DFT-PBE gives orthorhombic Fe2CuNi5 in Pmmm a lattice constant a of 3.507 Å, a b lattice parameter of 3.580 Å, a lattice parameter c of 7.184 Å, a ρ of 8.627 g/cm^3, an average distance from each atom to its closest neighbor of 2.493 Å and a minimum distance from Cu to its nearest neighbors of 2.506 Å.

PBE+U predicts that orthorhombic lithium chromium titanate in Imma has a lattice constant a of 5.959 Å, a b lattice parameter of 5.968 Å and a lattice parameter c of 8.405 Å.

DFT-PBE predicts that Mg3Tm3Cr8 in Immm has a lattice constant a of 3.907 Å, a b lattice parameter of 9.754 Å and a lattice parameter c of 13.64 Å.

DFT-PBE gives tetragonal MnPt6Ni5 in P4/mmm a lattice constant a of 2.738 Å, a lattice parameter c of 21.83 Å, a ρ of 15.41 g/cm^3, an average distance from each atom to its closest neighbor of 2.650 Å, a minimum distance from Mn to its nearest neighbors of 2.712 Å and a largest Mn–ligand distance in the first coordination shell of 2.738 Å.

DFT-PBEsol gives NaCdO2 in R-3m a lattice constant a of 3.285 Å, a lattice parameter c of 16.38 Å, a ρ of 5.446 g/cm^3 and an average distance from each atom to its closest neighbor of 2.296 Å.

DFT-PBEsol gives MoWB8 in C2/m (+2.4% uniaxial strain along [001]) a lattice constant a of 7.563 Å, a b lattice parameter of 2.936 Å, a lattice parameter c of 7.782 Å, a ρ of 7.119 g/cm^3, an average distance from each atom to its closest neighbor of 1.879 Å and a minimum distance from B to its nearest neighbors of 1.795 Å.

PBE+U predicts that orthorhombic Gd2Mo4Si3C3 in Cmcm has a lattice constant a of 9.563 Å, a b lattice parameter of 5.449 Å and a lattice parameter c of 13.28 Å.

DFT-PBE gives tetragonal Sr2HfZrO6 in I4/m a lattice constant a of 5.799 Å, a lattice parameter c of 8.373 Å, a ρ of 6.381 g/cm^3, an average distance from each atom to its closest neighbor of 2.200 Å, a minimum distance from Zr to its nearest neighbors of 2.099 Å and a largest Zr–ligand distance in the first coordination shell of 2.107 Å.

DFT-PBEsol gives orthorhombic Pb2SbTaO6 in Amm2 a lattice constant a of 8.122 Å, a b lattice parameter of 6.210 Å, a lattice parameter c of 6.084 Å, a ρ of 8.800 g/cm^3 and an average distance from each atom to its closest neighbor of 2.055 Å.

DFT-PBEsol predicts that monoclinic SrSc2ZrO6 in P21/c has a lattice constant a of 10.22 Å, a b lattice parameter of 5.159 Å, a lattice parameter c of 5.555 Å, a ρ of 4.176 g/cm^3, an average distance from each atom to its closest neighbor of 2.015 Å and an interaxial angle β in the conventional cell of 97.98 °.

DFT-PBEsol predicts that hexagonal Mn6GaSn in P-6m2 (spin-paired calculation) has a lattice constant a of 5.220 Å, a lattice parameter c of 4.073 Å, a ρ of 8.950 g/cm^3 and an average distance from each atom to its closest neighbor of 2.449 Å.

DFT-PBEsol predicts that tetragonal Hf2AuCuSi4 in P-4m2 has a lattice constant a of 3.712 Å, a lattice parameter c of 9.033 Å, a ρ of 9.739 g/cm^3, an average distance from each atom to its closest neighbor of 2.607 Å, a minimum distance from Hf to its nearest neighbors of 2.720 Å and a largest Hf–ligand distance in the first coordination shell of 3.077 Å.

DFT-PBE predicts that rhombohedral LaBiFe2O6 in R3 (under biaxial strain of +2% in the (0001) plane) has a lattice constant a of 5.730 Å, a lattice parameter c of 13.57 Å, a ρ of 7.170 g/cm^3, an average distance from each atom to its closest neighbor of 2.063 Å, a minimum distance from Fe to its nearest neighbors of 1.951 Å and a largest Fe–ligand distance in the first coordination shell of 2.181 Å.

DFT (r2SCAN) predicts that cubic YAu2Tl in Fm-3m has a lattice constant a of 7.044 Å, a ρ of 13.06 g/cm^3, an average distance from each atom to its closest neighbor of 3.050 Å, a minimum distance from Tl to its nearest neighbors of 3.050 Å and a largest Tl–ligand distance in the first coordination shell of 3.050 Å.

DFT-PBEsol predicts that rocksalt indium nitride has a lattice constant a of 4.650 Å, a ρ of 8.509 g/cm^3 and an average distance from each atom to its closest neighbor of 2.325 Å. Measurements on InN (wurtzite, P63mc) find a density of 6.78 g/cm³.

DFT-PBEsol predicts that Cu4BiAs3S4 in Pm (-1.6% biaxial strain in the (001) plane) has a lattice constant a of 5.326 Å, a b lattice parameter of 3.799 Å, a lattice parameter c of 11.67 Å, a ρ of 5.740 g/cm^3, an average distance from each atom to its closest neighbor of 2.279 Å and a minimum distance from As to its nearest neighbors of 2.281 Å.